Computed values

the reaction SiHBr3* → SiBr3* + H* on Si-terminated ZrSi2(021) (axes c < a < b) | r2SCAN+rVV10//rev-vdW-DF2 (remark: not checked against measurements) | reaction energy (each species adsorbed separately): -1.50 eV
amorphous phase of InGaZnO4, reaction Ga-O + NH3 → Ga-NH2 + H-O of one molecule with one Ga-O bond, single site picked for low TS energy, d(Ga–O) = 1.91 Å, attacked Ga coordination 5 O, leaving O coordination 2 Ga + 1 In, angles to the bond at that O = 104°, 105° | r2SCAN+rVV10 (remark: this method missed its lab check on reaction energies; a learned potential made the glass; other bonds change too; the search is unsure in glasses with a metal) | reaction energy (from the free gas and the empty glass, negative if favourable): 0.11 eV
RhF* → Rh* + F* on Zn-precovered Rh(111) (11.9 Zn/nm²), supercell area of 1.01 nm² | rev-vdW-DF2 (remark: this method puts whole depositions too far uphill; the surface itself rearranges; the layer rearranges into a higher form than its reference, and a lower one may exist) | reaction energy (each species adsorbed separately): -0.14 eV
reaction Si2H6* → 2 SiH3* on Si-terminated IrSi(011) (axes b < a < c) precovered with 5.1 F per nm², supercell area of 1.57 nm² | optB88-vdW//rev-vdW-DF2 (remark: not checked against measurements; an adsorbed state may be short-lived; it may split as it lands) | reaction energy (each species adsorbed separately): -2.21 eV
ligand dissociation (Al(N(CH3)2)3Cl* → Al(N(CH3)2)2Cl* + N(CH3)2*) on the Al/Ru termination of RuAl(110) | RPBE//rev-vdW-DF2 (remark: this method puts whole depositions too far uphill) | reaction energy (each species adsorbed separately): -0.72 eV
hydroxylated α-Al2O3(0001), with 15.3 bridging OH per nm², reaction O-H* + Al2Cl6 → O-Al2Cl5* + HCl (first ligand exchange), cell area 1.37 nm² | HSE06-D3(BJ)//r2SCAN+rVV10 (remark: not checked against measurements; other bonds change too) | reaction energy (from the separated reactants to the separated products): -2.32 eV | reaction energy (from the separated reactants to the adsorbed products, before desorption): -3.01 eV | desorption energy of the gaseous product: 0.69 eV
hydroxylated HfO2 (monoclinic) (-111), 2.3 terminal + 2.3 bridging OH/nm^2, reaction O-H* + O-Ga(OH)2* → (O)2Ga(OH)* + H2O (condensation; following O-H* + GaMe3 → O-GaMe2* + CH4 and then O-GaMe2* + H2O → O-GaMe(OH)* + CH4 and then O-GaMe(OH)* + H2O → O-Ga(OH)2* + CH4; the grafted Ga is bonded to one O and one OH of the surface), 1.31 nm² supercell | HSE06-D3(BJ)//r2SCAN+rVV10 (remark: not checked against measurements) | reaction energy (to the separated products): 2.12 eV | reaction energy (to the adsorbed products, before desorption): 1.07 eV | desorption energy of the gaseous product: 1.05 eV
the reaction SiH3Cl* → SiH3* + Cl* on Si-terminated TaSi2(10-12) precovered with 9.2 Cl per nm², 1.53 nm² cell | optB88-vdW//rev-vdW-DF2 (remark: not checked against measurements; the surface itself rearranges; the layer rearranges into a lower form than its reference; the layer rearranges into a higher form than its reference, and a lower one may exist; an adsorbed state may be short-lived; the layer has a lower arrangement that the search missed; may include a further rebuilding of the surface; the layer is metastable) | reaction energy (each species adsorbed separately): 1.56 eV
Mo(110) + 8.0 F nm⁻² (terrace), etch step *MoF5 + *F → MoF6(g) (the Mo is an adatom, and takes F from the terrace), 1.12 nm² supercell | RPBE//r2SCAN+rVV10 (remark: not checked against measurements) | reaction energy (to the separated products): 2.16 eV
HCOOH* dissociation to CHOH* + O* on CO/Ir(111) with 7.8 CO species/nm², supercell area of 1.03 nm² | r2SCAN+rVV10//rev-vdW-DF2 (remark: not checked against measurements; the layer rearranges into a higher form than its reference, and a lower one may exist) | reaction energy (each species adsorbed separately): 0.71 eV
the reaction CH3CH2OH* → CH2CH2OH* + H* on Ru(0001) precovered with 2.9 CH2CHCH2 per nm², 1.02 nm² cell | optB88-vdW//rev-vdW-DF2 (remark: not checked against measurements) | reaction energy (each species adsorbed separately): -0.02 eV
the reaction Ta(NH3)I* → Ta(NH2)(HI)* on N-terminated ε-TaN(10-11) | optB88-vdW//rev-vdW-DF2 (remark: this method puts whole depositions too far uphill) | reaction energy (each species adsorbed separately): 1.26 eV
amorphous phase of Ga2O3, reaction Ga-O + HCl → Ga-Cl + H-O of one molecule with one Ga-O bond, averaged over 3 representative bonds | r2SCAN on r2SCAN+rVV10 geometries (remark: the same calculation in r2SCAN+rVV10 missed its lab check on reaction energies; a learned potential made the glass; the search is unsure in glasses with a metal; at some sites the attacked bond doesn't fully break; at some sites it includes a lasting rearrangement of the glass) | reaction energy (from the free gas and the empty glass, negative if favourable): 0.97 eV
clean (111) surface of bixbyite Y2O3, ligand transfer O* + BBr3 → O-BBr2* + Br*, which hands Br to a top Y atom (originally bonded to 5 O), 1.94 nm² supercell | RPBE//r2SCAN+rVV10 (remark: not checked against measurements; the ligand ends on another atom) | reaction energy (from the separated reactants to the product, at the best site found): -3.05 eV
2×1-reconstructed diamond(001) surface, otherwise fully H-terminated, reaction PH2* → PH* + H* (decomposition of an adsorbed fragment; the group's H moves to a surface C atom that is bonded to its site) at the two atoms of one dimer (C-PH2 and bare C), 1.01 nm² supercell | r2SCAN+rVV10 (remark: not checked against measurements) | reaction energy: -1.01 eV
the reaction Al(N(CH3)2)(hfac)* → Al(hfac)* + N(CH3)2* on Al/Cu-terminated θ-CuAl2(101), hfac: hexafluoroacetylacetonate | RPBE//rev-vdW-DF2 (remark: this method puts whole depositions too far uphill) | reaction energy (each species adsorbed separately): 0.54 eV
reaction Ti(cyclo[CCHCHCHCH])* → Ti* + cyclo[CCHCHCHCH]* on Al-terminated γ-TiAl(110) precovered with 15.3 Al per nm², supercell area of 1.37 nm² | rev-vdW-DF2 (remark: this method puts whole depositions too far uphill; the surface itself rearranges; the layer rearranges into a higher form than its reference, and a lower one may exist) | reaction energy (each species adsorbed separately): 2.12 eV
SiI2OCH(CH3)2* dissociation to SiIOCH(CH3)2* and I* on C54-phase TiSi2(131) with mixed Si/Ti termination (indexed with a < b < c) | RPBE//rev-vdW-DF2 (remark: not checked against measurements) | reaction energy (each species adsorbed separately): -1.18 eV
the reaction Al(EtCp)(CH3)2* → Al(EtCp)(CH3)* + CH3* on Al-terminated Ni2Al3(10-11) | rev-vdW-DF2 (remark: this method puts whole depositions too far uphill; an adsorbate's ring lies on the surface, and has nearly left its metal) | reaction energy (each species adsorbed separately): -0.18 eV
hydroxylated wz-ZnO(0001) at a bridging-OH density of 5.6 nm⁻², reaction O-H* + InCl3 → O-InCl2* + HCl (first ligand exchange), cell area 1.08 nm² | r2SCAN+rVV10 (remark: not checked against measurements; the polar slab has an unscreened field) | reaction energy (from the separated reactants to the separated products): -1.01 eV | reaction energy (from the separated reactants to the adsorbed products, before desorption): -1.53 eV | desorption energy of the gaseous product: 0.52 eV
Al–Cl bond scission in AlCl* to give Al* and Cl* on Al-terminated NiAl(100) | RPBE//rev-vdW-DF2 (remark: this method puts whole depositions too far uphill) | reaction energy (each species adsorbed separately): -0.03 eV
bare Si(111), with adatoms and rest atoms (2×2), etch step Br2(g) → 2 Br (each on 1 Si), with the surface's Si-Si and Si-Si and Si-Si parted, and Si-Si formed (Br2 breaking its Br-Br bond), 1.54 nm² cell | r2SCAN+rVV10 (remark: not checked against measurements) | reaction energy (from the separated reactants to the product): -3.37 eV
rearrangement of Hf(NH2)Cl4* into Hf(HCl)(NH)Cl3* on the Hf/N termination of HfN(100) | rev-vdW-DF2 (remark: this method puts whole depositions too far uphill) | reaction energy (each species adsorbed separately): 1.79 eV
surface reaction cyclo[C(CH3)(SiI)CHCHCHCH]* → (MeCp)* + SiI* on the Sc/Si-terminated ScSi(010) slab, axes labelled so that c < a < b | rev-vdW-DF2 (remark: not checked against measurements) | reaction energy (each species adsorbed separately): -3.13 eV
AlN(10-10), with one OH on each top Al and one H on each top N, reaction O-H* + WF6 → O-WF5* + HF (first ligand exchange), 0.93 nm² cell | ωB97M-V//r2SCAN+rVV10 (remark: not checked against measurements) | reaction energy (from the separated reactants to the separated products): -0.53 eV | reaction energy (from the separated reactants to the adsorbed products, before desorption): -1.20 eV | desorption energy of the gaseous product: 0.67 eV
the reaction C2H2* → CHC* + H* on Al/Rh-terminated RhAl(110) precovered with 15.8 Al per nm², 1.01 nm² cell | RPBE//rev-vdW-DF2 (remark: not checked against measurements; the surface itself rearranges; an adsorbed state may be short-lived) | reaction energy (each species adsorbed separately): 0.68 eV
the reaction SiH3CH3* → CH3* + SiH3* on Ni-terminated δ-Ni2Si(100) (axes b < a < c) precovered with 5.7 CO per nm², 1.05 nm² cell | r2SCAN+rVV10//rev-vdW-DF2 (remark: not checked against measurements; the layer rearranges into a higher form than its reference, and a lower one may exist) | reaction energy (each species adsorbed separately): 0.30 eV
CH3CH2C* → CH3CHC* + H* on Si-terminated HfSi(210) (b < c < a) | optB88-vdW//rev-vdW-DF2 (remark: not checked against measurements) | reaction energy (each species adsorbed separately): 0.14 eV
Ge(001)-(2×1):H surface, apart from the reacting sites, reaction BCl2* + H* → BCl* + HCl(g) (elimination from an adsorbed fragment; the group's Cl leaves with the other site's H, and its B atom bonds to that site) at neighbouring atoms of two dimers in one row (Ge-BCl2 and Ge-H), 2.56 nm² supercell | RPBE//r2SCAN+rVV10 (remark: not checked against measurements) | reaction energy (to the separated products): 1.84 eV | reaction energy (to the adsorbed products, before desorption): 1.85 eV | desorption energy of the gaseous product: -0.01 eV
reaction Al(N(CH3)2)I* → AlI* + N(CH3)2* on Al/Cu-terminated η2-CuAl(001) (axes b < c < a) | rev-vdW-DF2 (remark: this method puts whole depositions too far uphill) | reaction energy (each species adsorbed separately): 0.50 eV
the reaction Ti(CH3C(CH3)O)* → Ti* + CH3C(CH3)O* on Si/Ti-terminated Ti5Si3(0001) | RPBE//rev-vdW-DF2 (remark: this method puts whole depositions too far uphill; the program warned about an electronic state) | reaction energy (each species adsorbed separately): -0.08 eV
InP(001)-2×2:H, reaction SiH4(g) + H* → SiH3* + H2(g) (exchange with a surface group; the molecule's H atom bonds to the surface group's H atom, and the rest of the molecule stays on the surface) at a surface P atom, one H per dimer, 1.39 nm² cell | r2SCAN+rVV10 (remark: not checked against measurements) | reaction energy (from the separated reactants to the separated products): -0.13 eV | reaction energy (from the separated reactants to the separated products, at the best site found): -0.33 eV | reaction energy (from the separated reactants to the adsorbed products, before desorption): -0.16 eV